Calculated properties

According to rev-vdW-DF2//r²SCAN+rVV10, the reaction O-[C8H11O2Si]* + HfCp(NMe2)3 → O-Hf(C5H5)(NMe2)2* + [C8H11O2Si]NMe2* (HfCp(NMe2)3 = (cyclopentadienyl)tris(dimethylamido)hafnium) at a full inhibitor layer of trimethoxy(phenyl)silane (bound by SiPh(OMe)3 + H* → SiC8H11O2* + CH4O; 2.5 per nm²), less one molecule per cell, on amorphous HfO2 with 6.7 OH per nm² (1.19 nm² cell) (remark: not checked against measurements; an unconfirmed saddle; one patch of a glass that a learned potential made; other bonds change too; the reference layer relaxed to a lower form) has a saddle-point energy relative to the isolated reactants of 1.26 eV and a barrier height measured from the adsorbed state of 2.21 eV.
At the transition-state theory on r²SCAN+rVV10 (no better than guessing on published processes) level, the initial uptake of tetrakis(ethylmethylamido)hafnium with no inhibitor on bare Cu(111) versus 4H-SiC(0001), with one OH on each top Si atom (partial pressure of the precursor: 10 Pa) (remark: this method missed its lab check on sticking probabilities; first steps on ideal surfaces, not a film's selectivity; this approach missed its lab check on selectivity; uptake on Cu(111) may be too high) shows an orders of magnitude in uptake-rate ratio, Cu(111) over hydroxylated SiC, at 150 °C of 0.3, an orders of magnitude in uptake-rate ratio, Cu(111) over hydroxylated SiC, at 250 °C of 1.5 and an orders of magnitude in uptake-rate ratio, Cu(111) over hydroxylated SiC, at 350 °C of 2.4.
At the rev-vdW-DF2//r²SCAN+rVV10 level, MoO2Cl2 adsorbed on a full inhibitor layer of aniline (bound by aniline → C6H6N* + ½ H2; 3.4 per nm²), less one molecule per cell, on W-terminated WC(0001), bare (slab cell with a surface area of 0.88 nm²) (remark: not checked against measurements; the layer has a lower form) shows an E_ads of the molecule (negative = bound) of -4.37 eV.
According to rev-vdW-DF2//r²SCAN+rVV10, the reaction Ru(EtCp)2 → C14H17Ru* + H* (by C-H scission; Ru(EtCp)2 = bis(ethylcyclopentadienyl)ruthenium) at a full inhibitor layer of butylsilane (bound by SiH3(nBu) → SiC4H11* + ½ H2; 6.1 per nm²), less one molecule per cell, on Cu (111), bare (slab cell with a surface area of 1.48 nm²) (remark: not checked against measurements; an unconfirmed saddle) has a saddle-point energy relative to the isolated reactants of 2.30 eV, a barrier height measured from the adsorbed state of 3.05 eV and an ETS(inhibited) − ETS(uninhibited), each at its best site of 1.96 eV.